DFT results

| Formula | Symmetry | System | Functional | Remark | Ionization potential (IP) [eV] |
|---|---|---|---|---|---|
| KTaN2(110) surface | I-42d | 6.1 Å film | HSE06 | - | 3.9 |
| SrO2 (strontium dioxide) | Immm | (110) surface plane, 9.1 Å film | PBEsol+D3(BJ) | - | 3.8 |
| U2SbN2(101) surface | I4/mmm | 7.3 Å film | HSE06 | - | 2.6 |
| Ba2CN2Br2(010) surface | C2/m | 4.6 Å film | LDA | - | 5.2 |
| BiSbTe3 | R3m | sheet, 1 layer | HSE03 | doubtful | 5.4 |
| Na3CrO4 | - | (100) film, about 10 Å thick (on the ordered crystal's own axes), with S for the outermost O | HSE06 | - | 5.8 |
| RbMgCrBr6(11-20) surface | P312 | 13.3 Å film | r2SCAN | - | 6.9 |
| AgGeSiP3(010) surface | Cm | 7.5 Å film | r2SCAN | - | 5.4 |
| Al2MnWO8(010) surface | Cmmm | 9.7 Å film | HSE06 | - | 8.1 |
| Cs2SnCl2At2 | I4/mmm | (100) surface, 11.1 Å film | TM | - | 4.9 |
| HgB2C8N8 | P-3m1 | nanosheet, 1 layer | rVV10 | - | 9.6 |
| CdGa4Sb4S(11-20) surface | R3m | 8.6 Å film | PBEsol | - | 4.8 |